AlAs3GaIn(010) slab in Imm2, 8.3-Å-thick slab by GGA-PBEsol (remark: doubtful: it includes the strain energy of another functional's geometry) → surface energy 0.66 J m-2
zirconia(100) slab in Pca21, 10.5-Å-thick slab by RPBE (remark: doubtful: it includes the strain energy of another functional's geometry) → surface energy 0.82 J m-2; vs experiment: ZrO2 (monoclinic, P21/c): mean surface energy = 2.9 J/m² (surface enthalpy, hydrated surface, averaged over facets, calorimetry on nanoparticles)
WSiC2 in P63mc, (10-10) surface, 5.4 Å film by PET-MAD-S 1.6 (machine-learned potential) → surface energy 2.05 J m-2
ordered Zr0.5Ti0.5S2(010) slab in P21/m, 7.5-Å-thick slab by GGA-PBE → surface energy 0.45 J m-2
α-tungsten disilicide(110) slab, 11.3-Å-thick slab by PET-MAD-S 1.6 (machine-learned potential) → surface energy 2.25 J m-2
hcp titanium(0001) slab, 6.9-Å-thick slab by MEAM (force field) → surface energy 2.14 J m-2; vs experiment: Ti (P63/mmc): mean surface energy = 1.7 J/m²
hexagonal niobium disilicide(0001) slab, 8.8-Å-thick slab by GGA-PBE → surface energy 2.25 J m-2
Si2Sn(110) slab in I4/mmm, 11.8-Å-thick slab by MACE-MPA-0 (machine-learned potential) → surface energy 0.48 J m-2
ordered Mg0.4Cd0.2Zn0.4Te(010) slab in Imm2, 4.4-Å-thick slab by GGA-PBEsol → surface energy 0.28 J m-2
La3Sn(111) slab in Pm-3m, 11.7-Å-thick slab by GGA-PBE → surface energy 0.76 J m-2
hcp lanthanum(0001) slab in P63/mmc, 6.0-Å-thick slab by DFT-LDA → surface energy 0.79 J m-2
CoNbO4(001) slab in C2/m, 12.2-Å-thick slab by PET-OMAD-S (machine-learned potential) → surface energy 1.11 J m-2
yttrium tantalate(100) slab in I-4m2, 6.0-Å-thick slab by GGA-PBE → surface energy 0.83 J m-2
MnZnSe2 in P3m1, (11-20) surface, 8.1 Å film by PET-OMat-S (machine-learned potential) → surface energy 0.30 J m-2
O6Pb2TaY(010) slab in Amm2, 12.4-Å-thick slab by SevenNet-l3i5+D3(BJ) (machine-learned potential) → surface energy 0.70 J m-2
Ge2Ni2Sr(101) slab in I4/mmm, 7.7-Å-thick slab by GGA-PBEsol → surface energy 1.13 J m-2
ordered W0.4Mo0.6(100) slab in C2/m, 10.5-Å-thick slab by PET-OMat-S (machine-learned potential) → surface energy 3.19 J m-2
Pt2Mo-type MoNi2(110) slab, 8.4-Å-thick slab by GGA-PBEsol → surface energy 2.54 J m-2
ZnGePAs in R3m, (11-20) surface, 5.9 Å film by DFT-LDA (remark: doubtful: it includes the strain energy of another functional's geometry) → surface energy 0.90 J m-2
vanadium dioxide(001) slab in Pnma, 8.4-Å-thick slab by PET-OMat-S (machine-learned potential) → surface energy 0.81 J m-2
Ge2PdPt(100) slab in Pmn21, 7.3-Å-thick slab by r²SCAN → surface energy 1.28 J m-2
Pb2SeSnTe2(10-10) slab in P-3m1, 15.7-Å-thick slab by r2SCAN+rVV10 → surface energy 0.48 J m-2
Cu3Ti-type Cu3Sn(100) slab, 8.5-Å-thick slab by GGA-PBEsol → surface energy 1.08 J m-2
beta-tin nitride(0001) slab, 3.5-Å-thick slab by GGA-PBE → surface energy 0.79 J m-2
ordered CdS0.5Se0.5(11-20) slab in R3m, 8.6-Å-thick slab by r2SCAN+rVV10 (remark: doubtful: it includes the strain energy of another functional's geometry) → surface energy 0.48 J m-2
lanthanum nickel carbide(010) slab in Amm2, 9.1-Å-thick slab by r²SCAN (remark: doubtful: it includes the strain energy of another functional's geometry) → surface energy 1.67 J m-2
GaInNSb(11-20) slab in R3m, 3.9-Å-thick slab by MACE-MPA-0 (machine-learned potential) → surface energy 0.27 J m-2
Al2CS(11-20) slab in R3m, 5.2-Å-thick slab by GGA-PBE → surface energy 1.30 J m-2
C2Si(11-20) slab in P3m1, 8.8-Å-thick slab by WC (remark: doubtful: it includes the strain energy of another functional's geometry) → surface energy 2.49 J m-2
rutile tungsten dioxide(001) slab, 5.4-Å-thick slab by GGA-PBE → surface energy 1.25 J m-2
C3Hf2Zr(10-10) slab in P-3m1, 5.7-Å-thick slab by GGA-PBEsol → surface energy 4.14 J m-2
clausthalite (lead selenide), (110) face, 14.9-Å-thick slab by r²SCAN (remark: doubtful: it includes the strain energy of another functional's geometry) → surface energy 0.43 J m-2